Calculated properties

Al interstitial migrating along the Σ3 (111)[1-10] symmetric tilt boundary of a bicrystal of CsCl-type IrAl
functional: r²SCAN
remark: not checked against measurements; the defect's lowest form includes an antisite, and might come apart
migration barrier (along [1-10]): 1.01 eV
migration barrier (along [11-2]): 1.01 eV
migration barrier in the easiest direction minus the bulk's: 0.42 eV
migration barrier in the easiest direction minus the bulk's, plus the segregation energy: -7.96 eV